Crystal  Space group  Case  Functional  Result
TlAu2Sb  Pm, No. 6  -  DFT (PBEsol)  Θ_D (elastic) 134.9 K
Ti2PtNiGe2  R3m  +2% uniaxial strain along [0001], other dimensions held  TASK  calculated minimum direct band gap 1.400 eV